Computed values

| Compound | Space group | Theory | Result |
|---|---|---|---|
| Cs₂HfTe₁₀TiU₂ | P2/m | PBEsol+SOC | density of states N(E) averaged over approximately EF ± 0.4 eV 0.857 states/eV per atom; largest local magnetic moment (spin contribution) 1.388 Bohr magnetons; maximum absolute local orbital moment 1.965 Bohr magnetons; mixing enthalpy with respect to Pmma CsUTiTe₅ and Pmma CsUHfTe₅ 0.564 meV per atom |
| Al₄CoCu₄IrPt₂Zr₄ | I-42m | HSE06 hybrid DFT | calculated energy gap 0.00 eV |